First-principles data

Bi2Sb2SeTe5 (C2/m), Pb substituting for Bi, 1 in 6 / N12 (remark: doubtful: it includes the strain energy of another functional's geometry) / energy of substitution 0.42 eV
Th$_{2}$NBiO (I-4m2, no. 119) / MACE-MPA-0 (machine-learned potential) / mean atomic volume 21.5 Å³ per atom
ordered Mg$_{0.5}$Zn$_{0.5}$Se$_{0.125}$Te$_{0.875}$ (Pmm2, no. 25) / optPBE-vdW / m$_{e}$* 0.14 m₀
CuO (I4/m), neutral H interstitial, 32-atom cell, O-rich / r2SCAN+D3(BJ) / E$_{f}$ -0.09 eV
Mg$_{2}$PdNi (P4/mmm, no. 123), cobalt-for-nickel substitution, Co doping level: 25% / PBEsol+SOC / mean density of states in a window of roughly ±0.4 eV centred on E$_{F}$ 0.440 states/eV per atom / total spin moment per cell 0.221 Bohr magnetons / largest atomic spin magnetic moment 0.329 Bohr magnetons / highest atom-resolved orbital moment m$_{L}$ in absolute value 0.024 Bohr magnetons
MgLa2YO (P4/mmm), neutral Y-on-Mg antisite, 40-atom cell / r2SCAN+SOC / mean density of states in a window of roughly ±0.4 eV centred on E$_{F}$ 0.804 states/eV per atom
CuIn (P6/mmm, no. 191) / WC (remark: doubtful: it includes the strain energy of another functional's geometry) / ΔH$_{f}$ 0.02 eV per atom
Be$_{4}$CdTe$_{5}$ (I-4m2, no. 119) / N12 / m$_{e}$* 0.38 m₀
SrPdIn (P-62m, no. 189), (10-10) face, 6.5 Å thick film / PBEsol / surface formation energy 0.81 J m-2
ZnSiO$_{3}$ (Pnma, no. 62) / r2SCAN / cell parameter a 4.910 Å / cell length b 6.988 Å / unit-cell edge length c 4.811 Å
Sc$_{2}$N (R-3m, no. 166), (11-20) face, 8.0 Å thick film / HSE06 / calculated band gap 0.00 eV
Ca$_{4}$Pt$_{3}$ (R-3m, no. 166), (10-11) face, 8.3 Å thick film / PBEsol / surface formation energy 0.93 J m-2
FePt$_{2}$Ni (P4/mmm, no. 123), cobalt-for-iron substitution, 1 in every 8 substituted / r2SCAN / energy of substitution 0.56 eV
ordered Ga$_{1.5}$Al$_{0.5}$NP (P3m1, no. 156), selenium-for-nitrogen substitution (next to 1 Al and 3 Ga), 1 in every 8 substituted / r2SCAN / energy of substitution 0.56 eV
Ga$_{2}$AlP$_{3}$ (Cc, no. 9), (010) face, 11.6 Å thick film / r2SCAN / surface formation energy 1.00 J m-2
TaRu2Fe (Fm-3m), (110) surface, 8.6 Å film / LDA / work function φ 4.78 eV
CoNiPt$_{2}$Se$_{8}$ (P1, no. 1) / r2SCAN (remark: doubtful: it includes the strain energy of another functional's geometry) / ΔH$_{f}$ -0.38 eV per atom
Ni$_{3}$Fe$_{2}$Cu$_{3}$ (Cmmm, no. 65) / PBEsol / bulk modulus B$_{0}$ 194 GPa
TaVB$_{4}$ (P6/mmm, no. 191) / r2SCAN / calculated band gap 0.00 eV
BaNb4O6 (Cmmm), P substituting for O (4-fold site), 1 in 18 / r2SCAN / mean density of states in a window of roughly ±0.4 eV centred on E$_{F}$ 0.268 states/eV per atom
Ti$_{9}$NbZn$_{2}$ (P4/mmm, no. 123), magnesium-for-titanium substitution (site 2 of 4), 1 in every 18 substituted / r2SCAN+SOC (remark: doubtful: it includes the strain energy of another functional's geometry) / energy of substitution 0.58 eV
ordered Ga$_{1.5}$Al$_{1.5}$N$_{2}$P (P-4m2, no. 115), neutral nitrogen antisite on the phosphorus site, 48-atom supercell / r2SCAN / average outward displacement of the defect's nearest neighbors -0.288 Å / max. displacement of host atoms 0.347 Å
Ni$_{3}$Bi$_{2}$Te$_{2}$ (C2/m, no. 12) / HSE06 / calculated band gap 0.00 eV
Ta$_{2}$WSe$_{4}$Te$_{2}$ (P3m1, no. 156), iodine-for-selenium substitution (site 2 of 4), 1 in every 16 substituted / PET-MAD-S 1.6 (machine-learned potential) (remark: doubtful: it includes the strain energy of another functional's geometry) / energy of substitution 0.53 eV
Rb$_{2}$LiCoCl$_{6}$ (P-3m1, no. 164), (11-20) face, 6.8 Å thick film / vdW-DF3-opt2 / electron affinity (EA) 4.62 eV
Ta$_{2}$WS$_{5}$Se (Cm, no. 8) / rVV10 / ΔH$_{f}$ -0.99 eV per atom
RuRh$_{2}$Al$_{3}$ (P4/mmm, no. 123), indium-for-aluminum substitution (8-fold site), 1 in every 12 substituted / HSE06 / energy of substitution 1.99 eV
Au2Ag6Sb (Immm), (010) surface, 4.3 Å film / HSE06 / mean density of states in a window of roughly ±0.2 eV centred on E$_{F}$ 0.294 states/eV per atom
Ga$_{3}$Al$_{3}$Sb$_{2}$PAs$_{3}$ (Cm, no. 8) / evGW0@PBEsol / calculated band gap 1.35 eV
FeCo2Ni2 (R3m), (11-20) surface, 3.7 Å film / r2SCAN / mean density of states in a window of roughly ±0.2 eV centred on E$_{F}$ 0.905 states/eV per atom / largest atomic spin magnetic moment 3.171 Bohr magnetons
Ir2In3 (P-3m1) / PBEsol / mean density of states in a window of roughly ±0.2 eV centred on E$_{F}$ 0.600 states/eV per atom / Voigt–Reuss–Hill shear modulus 53.82 GPa / VRH Young's modulus 144.3 GPa / elastic stiffness c11 218.0 GPa / elastic stiffness c12 121.5 GPa / elastic stiffness c13 100.7 GPa
Ag$_{2}$HPO$_{4}$ (P3$_{1}$12, no. 151), mercury-for-silver substitution (5-fold site), 1 in every 6 substituted / r2SCAN+rVV10 / energy of substitution 0.59 eV